Calculated properties

With DFT-HSE06, we obtain for Aurivillius-phase SrBi2Ta2O9 [No. 36] a complexity factor of the electrons in HSE06 of 2.2, an electron mass in HSE06, in the lightest direction of 0.38 mₑ, an electron mass in HSE06, in the heaviest direction of 21.91 mₑ, a least vertical distance from the electrons' band to the next, near its edge, in HSE06 of 0.03 eV, an assured complexity factor of the electrons in HSE06 of 2.2 and an assured density-of-states mass of the electrons in HSE06 of 0.94 mₑ.
With DFT-HSE06, we obtain for T2-MgAl2C2 a complexity factor of the electrons in HSE06 of 6.2, an electron mass in HSE06, in the lightest direction of 0.33 mₑ, an electron mass in HSE06, in the heaviest direction of 0.46 mₑ, a least vertical distance from the electrons' band to the next, near its edge, in HSE06 of 2.06 eV, an assured complexity factor of the electrons in HSE06 of 6.2 and an assured density-of-states mass of the electrons in HSE06 of 1.24 mₑ.
With DFT-HSE06, we obtain for orthorhombic SrSi2O5 [No. 64] a complexity factor of the electrons in HSE06 of 1, an electron mass in HSE06, in the lightest direction of 0.38 mₑ, an electron mass in HSE06, in the heaviest direction of 0.57 mₑ, a least vertical distance from the electrons' band to the next, near its edge, in HSE06 of 0.62 eV, an assured complexity factor of the electrons in HSE06 of 1 and an assured density-of-states mass of the electrons in HSE06 of 0.44 mₑ.
Calculations on tetragonal MgHfN2 [No. 141] with DFT-HSE06 yield a complexity factor of the electrons in HSE06 of 1.5, an electron mass in HSE06, in the lightest direction of 0.20 mₑ, an electron mass in HSE06, in the heaviest direction of 1.28 mₑ, a least vertical distance from the electrons' band to the next, near its edge, in HSE06 of 2.28 eV, an assured complexity factor of the electrons in HSE06 of 1.5 and an assured density-of-states mass of the electrons in HSE06 of 0.36 mₑ.
Calculations on rhombohedral MgCN2 [No. 166] with DFT-HSE06 yield a complexity factor of the electrons in HSE06 of 3.6, an electron mass in HSE06, in the lightest direction of 0.69 mₑ, an electron mass in HSE06, in the heaviest direction of 1.03 mₑ, an assured complexity factor of the electrons in HSE06 of 3.6, an assured density-of-states mass of the electrons in HSE06 of 2.06 mₑ and a least vertical distance from the electrons' band to the next, near its edge, in HSE06, up to 5 eV of 3.30 eV.
Calculations on rhombohedral MgZrO3 [No. 161] with DFT-HSE06 yield a complexity factor of the electrons in HSE06 of 6.5, an electron mass in HSE06, in the lightest direction of 1.86 mₑ, an electron mass in HSE06, in the heaviest direction of 2.33 mₑ, a least vertical distance from the electrons' band to the next, near its edge, in HSE06 of 0.03 eV, an assured complexity factor of the electrons in HSE06 of 6.5 and an assured density-of-states mass of the electrons in HSE06 of 6.97 mₑ.
With DFT-HSE06, we obtain for orthorhombic BaSiO3 a complexity factor of the electrons in HSE06 of 1, an electron mass in HSE06, in the lightest direction of 0.40 mₑ, an electron mass in HSE06, in the heaviest direction of 0.48 mₑ, a least vertical distance from the electrons' band to the next, near its edge, in HSE06 of 1.05 eV, an assured complexity factor of the electrons in HSE06 of 1 and an assured density-of-states mass of the electrons in HSE06 of 0.44 mₑ.
Calculations on double perovskite Ba2MgUO6 with DFT-HSE06 yield a complexity factor of the electrons in HSE06 of 0.0, a least vertical distance from the electrons' band to the next, near its edge, in HSE06 of 0.68 eV, an assured complexity factor of the electrons in HSE06 of 0.0, an assured density-of-states mass of the electrons in HSE06 of 23.10 mₑ and a least vertical distance from the electrons' band to the next, near its edge, in HSE06, up to 5 eV of 0.68 eV.
With DFT-HSE06, we obtain for zircon-type LuVO4 [No. 141] a complexity factor of the electrons in HSE06 of 1, an electron mass in HSE06, in the lightest direction of 0.94 mₑ, an electron mass in HSE06, in the heaviest direction of 1.32 mₑ, a least vertical distance from the electrons' band to the next, near its edge, in HSE06 of 0.60 eV, an assured complexity factor of the electrons in HSE06 of 1 and an assured density-of-states mass of the electrons in HSE06 of 1.15 mₑ.
With DFT-HSE06, we obtain for LuGa(BO3)2 [R-3] a complexity factor of the electrons in HSE06 of 1, an electron mass in HSE06, in the lightest direction of 0.51 mₑ, an electron mass in HSE06, in the heaviest direction of 0.93 mₑ, a least vertical distance from the electrons' band to the next, near its edge, in HSE06 of 1.5 eV, an assured complexity factor of the electrons in HSE06 of 1 and an assured density-of-states mass of the electrons in HSE06 of 0.60 mₑ.
Calculations on rhombohedral Al4C3 with DFT-HSE06 yield a complexity factor of the electrons in HSE06 of 4, an electron mass in HSE06, in the lightest direction of 0.28 mₑ, an electron mass in HSE06, in the heaviest direction of 0.96 mₑ, a least vertical distance from the electrons' band to the next, near its edge, in HSE06 of 1.48 eV, an assured complexity factor of the electrons in HSE06 of 4 and an assured density-of-states mass of the electrons in HSE06 of 0.92 mₑ.
With DFT-HSE06, we obtain for orthorhombic SrO3 [No. 41] a complexity factor of the electrons in HSE06 of 1, an electron mass in HSE06, in the lightest direction of 0.80 mₑ, an electron mass in HSE06, in the heaviest direction of 1.58 mₑ, a least vertical distance from the electrons' band to the next, near its edge, in HSE06 of 0.34 eV, an assured complexity factor of the electrons in HSE06 of 1 and an assured density-of-states mass of the electrons in HSE06 of 1.19 mₑ.
Calculations on orthorhombic BaTe2O6 [No. 63] with DFT-HSE06 yield a complexity factor of the electrons in HSE06 of 1.1, an electron mass in HSE06, in the lightest direction of 0.67 mₑ, an electron mass in HSE06, in the heaviest direction of 1.56 mₑ, a least vertical distance from the electrons' band to the next, near its edge, in HSE06 of 1.5 eV, an assured complexity factor of the electrons in HSE06 of 1.1 and an assured density-of-states mass of the electrons in HSE06 of 1.13 mₑ.
With DFT-HSE06, we obtain for trigonal BiInTeO6 [No. 163] a complexity factor of the electrons in HSE06 of 1, an electron mass in HSE06, in the lightest direction of 0.47 mₑ, an electron mass in HSE06, in the heaviest direction of 0.57 mₑ, a least vertical distance from the electrons' band to the next, near its edge, in HSE06 of 1.1 eV, an assured complexity factor of the electrons in HSE06 of 1 and an assured density-of-states mass of the electrons in HSE06 of 0.49 mₑ.
Calculations on BiGaO3 [Pcca] with DFT-HSE06 yield a complexity factor of the electrons in HSE06 of 1, an electron mass in HSE06, in the lightest direction of 0.37 mₑ, an electron mass in HSE06, in the heaviest direction of 0.44 mₑ, a least vertical distance from the electrons' band to the next, near its edge, in HSE06 of 1.45 eV, an assured complexity factor of the electrons in HSE06 of 1 and an assured density-of-states mass of the electrons in HSE06 of 0.39 mₑ.
With DFT-HSE06, we obtain for TiW2O8 [C2/c] a complexity factor of the electrons in HSE06 of 2, an electron mass in HSE06, in the lightest direction of 1.29 mₑ, an electron mass in HSE06, in the heaviest direction of 2.59 mₑ, a least vertical distance from the electrons' band to the next, near its edge, in HSE06 of 0.09 eV, an assured complexity factor of the electrons in HSE06 of 1 and an assured density-of-states mass of the electrons in HSE06 of 1.63 mₑ.
With DFT-HSE06, we obtain for orthorhombic PbGaO(BO3) [No. 62] a complexity factor of the electrons in HSE06 of 4.9, an electron mass in HSE06, in the lightest direction of 0.53 mₑ, an electron mass in HSE06, in the heaviest direction of 2.20 mₑ, a least vertical distance from the electrons' band to the next, near its edge, in HSE06 of 0.25 eV, an assured complexity factor of the electrons in HSE06 of 4.9 and an assured density-of-states mass of the electrons in HSE06 of 3.00 mₑ.
With DFT-HSE06, we obtain for monoclinic La4AgO7 [No. 12] (remark: without spin-orbit coupling) a complexity factor of the electrons in HSE06 of 6.6, an electron mass in HSE06, in the lightest direction of 0.37 mₑ, a least vertical distance from the electrons' band to the next, near its edge, in HSE06 of 2.17 eV, an assured complexity factor of the electrons in HSE06 of 4.6, an assured density-of-states mass of the electrons in HSE06 of 2.62 mₑ and a least vertical distance from the electrons' band to the next, near its edge, in HSE06, up to 5 eV of 2.17 eV.
Calculations on rhombohedral BaPb(BO3)2 [No. 148] with DFT-HSE06 yield a complexity factor of the electrons in HSE06 of 1.2, an electron mass in HSE06, in the lightest direction of 0.65 mₑ, an electron mass in HSE06, in the heaviest direction of 3.31 mₑ, an assured complexity factor of the electrons in HSE06 of 1.2, an assured density-of-states mass of the electrons in HSE06 of 1.03 mₑ and a least vertical distance from the electrons' band to the next, near its edge, in HSE06, up to 5 eV of 3.63 eV.
With DFT-HSE06, we obtain for hexagonal YGaO3 [P63cm] a complexity factor of the electrons in HSE06 of 1, an electron mass in HSE06, in the lightest direction of 0.39 mₑ, an electron mass in HSE06, in the heaviest direction of 0.45 mₑ, a least vertical distance from the electrons' band to the next, near its edge, in HSE06 of 1 eV, an assured complexity factor of the electrons in HSE06 of 1 and an assured density-of-states mass of the electrons in HSE06 of 0.40 mₑ.
With DFT-HSE06, we obtain for SmVO4 [I41/a] (remark: without spin-orbit coupling) a complexity factor of the electrons in HSE06 of 2.3, an electron mass in HSE06, in the lightest direction of 1.93 mₑ, an electron mass in HSE06, in the heaviest direction of 5.42 mₑ, a least vertical distance from the electrons' band to the next, near its edge, in HSE06 of 0.00 eV, an assured complexity factor of the electrons in HSE06 of 2.2 and an assured density-of-states mass of the electrons in HSE06 of 3.43 mₑ.
Calculations on orthorhombic Ca3MoN4 [No. 31] with DFT-HSE06 yield a complexity factor of the electrons in HSE06 of 1.4, an electron mass in HSE06, in the lightest direction of 1.11 mₑ, an electron mass in HSE06, in the heaviest direction of 1.73 mₑ, a least vertical distance from the electrons' band to the next, near its edge, in HSE06 of 0.07 eV, an assured complexity factor of the electrons in HSE06 of 0.8 and an assured density-of-states mass of the electrons in HSE06 of 1.15 mₑ.
With DFT-HSE06, we obtain for cubic Ba3WO6 [No. 225] a complexity factor of the electrons in HSE06 of 3.8, an electron mass in HSE06, in the lightest direction of 0.69 mₑ, an electron mass in HSE06, in the heaviest direction of 0.69 mₑ, a least vertical distance from the electrons' band to the next, near its edge, in HSE06 of 1.14 eV, an assured complexity factor of the electrons in HSE06 of 3.8 and an assured density-of-states mass of the electrons in HSE06 of 1.66 mₑ.
Calculations on Zn2GeO4 [R-3] with DFT-HSE06 yield a complexity factor of the electrons in HSE06 of 1, an electron mass in HSE06, in the lightest direction of 0.32 mₑ, an electron mass in HSE06, in the heaviest direction of 0.34 mₑ, a least vertical distance from the electrons' band to the next, near its edge, in HSE06 of 2.78 eV, an assured complexity factor of the electrons in HSE06 of 1 and an assured density-of-states mass of the electrons in HSE06 of 0.33 mₑ.
With DFT-HSE06, we obtain for cubic InGa3N4 [No. 215] a complexity factor of the electrons in HSE06 of 1, an electron mass in HSE06, in the lightest direction of 0.17 mₑ, an electron mass in HSE06, in the heaviest direction of 0.17 mₑ, a least vertical distance from the electrons' band to the next, near its edge, in HSE06 of 2.13 eV, an assured complexity factor of the electrons in HSE06 of 1 and an assured density-of-states mass of the electrons in HSE06 of 0.16 mₑ.
With DFT-HSE06, we obtain for rhombohedral La6UO12 [No. 148] a complexity factor of the electrons in HSE06 of 0.1, a least vertical distance from the electrons' band to the next, near its edge, in HSE06 of 0.65 eV, an assured complexity factor of the electrons in HSE06 of 0.1, an assured density-of-states mass of the electrons in HSE06 of 10.02 mₑ and a least vertical distance from the electrons' band to the next, near its edge, in HSE06, up to 5 eV of 0.65 eV.
With DFT-HSE06, we obtain for rhombohedral Ag3NSeO3 [No. 161] a complexity factor of the electrons in HSE06 of 1, an electron mass in HSE06, in the lightest direction of 0.44 mₑ, an electron mass in HSE06, in the heaviest direction of 0.51 mₑ, an assured complexity factor of the electrons in HSE06 of 1, an assured density-of-states mass of the electrons in HSE06 of 0.45 mₑ and a least vertical distance from the electrons' band to the next, near its edge, in HSE06, up to 5 eV of 3.01 eV.
With DFT-HSE06, we obtain for orthorhombic BaZr2O5 [No. 62] a complexity factor of the electrons in HSE06 of 2.1, an electron mass in HSE06, in the lightest direction of 1.35 mₑ, an electron mass in HSE06, in the heaviest direction of 6.18 mₑ, a least vertical distance from the electrons' band to the next, near its edge, in HSE06 of 0.00 eV, an assured complexity factor of the electrons in HSE06 of 2.1 and an assured density-of-states mass of the electrons in HSE06 of 3.89 mₑ.
With DFT-HSE06, we obtain for Nd2MgTiO6 [P21/c] (remark: without spin-orbit coupling) a complexity factor of the electrons in HSE06 of 1.1, an electron mass in HSE06, in the lightest direction of 1.12 mₑ, an electron mass in HSE06, in the heaviest direction of 5.85 mₑ, a least vertical distance from the electrons' band to the next, near its edge, in HSE06 of 0.03 eV, an assured complexity factor of the electrons in HSE06 of 1.1 and an assured density-of-states mass of the electrons in HSE06 of 1.76 mₑ.
Calculations on orthorhombic Bi3InO6 [No. 36] with DFT-HSE06 yield a complexity factor of the electrons in HSE06 of 0.9, an electron mass in HSE06, in the lightest direction of 0.56 mₑ, an electron mass in HSE06, in the heaviest direction of 0.87 mₑ, a least vertical distance from the electrons' band to the next, near its edge, in HSE06 of 0.42 eV, an assured complexity factor of the electrons in HSE06 of 0.9 and an assured density-of-states mass of the electrons in HSE06 of 0.67 mₑ.
Calculations on wurtzite GaN [P63mc] with DFT-HSE06 yield a complexity factor of the electrons in HSE06 of 1, an electron mass in HSE06, in the lightest direction of 0.20 mₑ, an electron mass in HSE06, in the heaviest direction of 0.22 mₑ, a least vertical distance from the electrons' band to the next, near its edge, in HSE06 of 2.4 eV, an assured complexity factor of the electrons in HSE06 of 1 and an assured density-of-states mass of the electrons in HSE06 of 0.21 mₑ.
With DFT-HSE06, we obtain for Y3GaO6 [Cmc21] a complexity factor of the electrons in HSE06 of 1, an electron mass in HSE06, in the lightest direction of 0.46 mₑ, an electron mass in HSE06, in the heaviest direction of 0.49 mₑ, a least vertical distance from the electrons' band to the next, near its edge, in HSE06 of 0.92 eV, an assured complexity factor of the electrons in HSE06 of 1 and an assured density-of-states mass of the electrons in HSE06 of 0.47 mₑ.